Task: estimate the ωB97X-D3(BJ) result for the reactant complex for gas-phase abstraction from RuCl4 by atomic hydrogen to give RuCl3 and HCl (spin multiplicity 2) (remark: spin-contaminated).
Answer: bond length d_Ru–H of the additional bond between the two reacting species 1.54 Å, MBO of the extra Ru–H bond between the two reactants 0.91, Hirshfeld group charge Q of the atoms originating from the first reactant -0.04 e and integrated spin density on the atoms of reactant 1 1.03

Q: What does ωB97X-V give for the reactant complex of the gas-phase abstraction RuF5 + H → RuF4 + HF (quintet)?
A: The bond length d_Ru–H of the additional bond between the two reacting species is 1.98 Å, the MBO of the extra Ru–H bond between the two reactants is 0.37, the Hirshfeld group charge Q of the atoms originating from the first reactant is -0.18 e and the integrated spin density on the atoms of reactant 1 is 3.37.

Task: estimate the ωB97X-D3(BJ) result for the ligand-exchange pathway from RuOF4 + BH3 to RuH(O)F3 + BH2F in the gas phase (remark: a species has a lower, rearranged form).
Answer: length of the newly formed Ru–H bond in the first product 1.56 Å, first-product Mayer bond order for the newly created Ru–H bond 0.89 and partial atomic charge (Hirshfeld) on Ru in product 1 0.88 e

Q: What does ωB97X-D3(BJ) give for gaseous RuH2(PF3)3⁻ (doublet, anion of: dihydridotris(trifluorophosphine)ruthenium)?
A: The central atom–ligand distance d(Ru–H) is 1.653 Å, the shortest Ru–P bond length (central atom to ligand) is 2.134 Å, the longest Ru–P distance from the central atom to a ligand is 2.171 Å, the angle H-Ru-H is 81 degrees, the smallest hydrogen–ruthenium–phosphorus angle is 86 degrees and the widest angle at ruthenium between Ru–H and Ru–P bonds is 163 degrees.

Q: What does ωB97X-D3(BJ) give for gaseous RuH2F (name: fluorodihydridoruthenium) (remark: a species has a lower, rearranged form)?
A: The central atom–ligand distance d(Ru–H) is 1.553 Å, the internuclear separation R(Ru–F) is 1.829 Å, the F–Ru–H angle is 106 degrees and the angle H-Ru-H is 98 degrees.

Task: estimate the r2SCAN meta-GGA result for the Ru_Cu + H_i defect complex in Cu (space group Fm-3m) (supercell size: 108 sites).
Answer: Ru–H interatomic distance (most energetically favourable geometry identified) 1.73 Å

Q: What does ωB97X-D3(BJ) give for gaseous RuHF⁻ (quartet, anion of: fluorohydridoruthenium)?
A: The internuclear separation R(Ru–H) is 1.713 Å, the internuclear separation R(Ru–F) is 2.002 Å and the F–Ru–H angle is 180 degrees.

Task: estimate the ωB97X-V result for the gas-phase ligand exchange Ru(Me-amd)2(CO)2 + AlH3 → RuH(Me-amd)(CO)2 + AlH2(Me-amd) (Me-amd: N,N'-dimethylacetamidinate).
Answer: length of the newly formed Ru–H bond in the first product 1.54 Å, first-product Mayer bond order for the newly created Ru–H bond 0.95 and partial atomic charge (Hirshfeld) on Ru in product 1 0.34 e

Q: What does ωB97X-D3(BJ) give for the gas-phase ligand exchange RuF5 + Si2H6 → RuHF4 + SiH3SiH2F?
A: The length of the newly formed Ru–H bond in the first product is 1.55 Å, the first-product Mayer bond order for the newly created Ru–H bond is 0.93, the partial atomic charge (Hirshfeld) on Ru in product 1 is 0.88 e, the length of the newly formed Si–F bond in the second product is 1.61 Å, the Mayer bond order of the second product's new silicon–fluorine bond is 1.06 and the net charge on the second product's reaction-site silicon from Hirshfeld population analysis is 0.33 e.